When the LaFe2Si (11-20) surface (R-3m) (8.1 Å thick film) is calculated with DFT-r2SCAN, the density of states within about 0.2 eV of the Fermi energy is 0.765 states/eV per atom, the spin polarization around the Fermi energy is -29.32 % and the largest on-site spin moment is 2.692 Bohr magnetons.
When Na4BaAs2 (R-3m) is calculated with HSEsol, the theoretical direct gap E_g,dir is 1.150 eV and the reciprocal of the direction-averaged inverse hole effective mass is 0.600 mₑ.